DFT results

Ti2Fe3Pt4 in C2/m, (001) face, 15.3 Å slab by r²SCAN (remark: doubtful) -> DOS within ~0.2 eV of E_F 0.675 states/eV per atom, spin polarization near the Fermi level -20.86 %, largest atomic spin magnetic moment 3.343 μ_B
Ti6CuTe2, (10-10) film, about 12 Å thick (on the ordered crystal's own axes), with Hf for the outermost Ti by DFT-LDA -> DOS within ~0.2 eV of E_F 1.268 states/eV per atom, largest atomic spin magnetic moment 0.015 μ_B
6H-zinc sulfide by r²SCAN -> theoretical largest energy gap near the Fermi level 2.727 eV, theoretical energy of the lowest unoccupied state relative to the highest occupied state 2.727 eV [observed: band gap 3.84 eV (6H)]
La3Pd in Cmcm, neutral Pd vacancy, 24-atom simulation cell, Pd-rich chemical potentials by HSE (remark: doubtful: it includes the strain energy of another functional's geometry) -> defect formation enthalpy ΔH_f 2.2 eV
MoIrSi in Pnma, Ga substituting for Si, 1 in 8 by OFR2 -> DOS within ~0.4 eV of E_F 0.688 states/eV per atom
PtTe in R-3m by r2SCAN+D3(BJ) -> unit cell dimension a 3.962 Å, lattice parameter c 20.12 Å [observed: a = 3.963, c = 19.983 Å (ZrCl type, monoclinic structure described in idealised rhombohedral symmetry, hexagonal axes)]
Ba3Ca3As4P2 in R32 by HSE -> ΔH_f -1.2 eV per atom
Ag5InSn in P4/mmm by r²SCAN -> DOS within ~0.4 eV of E_F 0.360 states/eV per atom
Na2Te3Mo3O16 in C2, neutral O vacancy (site 6 of 8), 24-atom host supercell by GGA-PBEsol (remark: doubtful: the result may have an error that comes from the set-up or the analysis) -> largest atomic spin magnetic moment 0.453 μ_B
K4AgAuP2 in C2/m, neutral Ag vacancy, 32-atom host supercell by GGA-PBEsol (remark: doubtful: the moment doesn't fit the electron count, so bands are partly filled on this k-mesh) -> total spin moment per cell 0.554 μ_B, largest atomic spin magnetic moment 0.102 μ_B
CdZn6S7 in R3m by r²SCAN -> unit cell dimension a 3.850 Å, lattice parameter c 66.51 Å
Sc2NO in C2/c, (010) face, 12.5 Å slab by HSE -> theoretical E_gap 0.0 eV